Computed values

Calculations on Sc on Mg's site in CuMg2AlSe4 (I-42m) with r²SCAN with HSE06 band edges (remark: further charges may be stable) yield a (1+/0) level relative to the valence band maximum of 1.94 eV and a (1+/0) level's depth below the conduction band minimum of 0.78 eV.

With r²SCAN with HSE06 band edges, we obtain for the H$_{\mathrm{i}}$ defect in LaZnPO (P4/nmm) a (1+/1−) level relative to the valence band maximum of 1.29 eV and a (1+/1−) level's depth below the conduction band minimum of 0.14 eV.

Calculations on the N$_{\mathrm{O}}$ defect in RbYO$_2$ (R-3m) with HSE06 yield a (0/1−) level relative to the valence band maximum of 2.48 eV and a (0/1−) level's depth below the conduction band minimum of 2.69 eV.

With HSE06, we obtain for the Li$_{\mathrm{Al}}$ defect in Li$_3$AlN$_2$ (Ia-3) a (0/1−) level relative to the valence band maximum of 1.00 eV, a (0/1−) level's depth below the conduction band minimum of 3.15 eV, a (1−/2−) level relative to the valence band maximum of 1.51 eV and a (1−/2−) level's depth below the conduction band minimum of 2.64 eV.